Computed values

Q: What does rSCAN give for Pb2ZrSnO6 (Fm-3m)?
A: The calculated Eg^dir is 3.026 eV.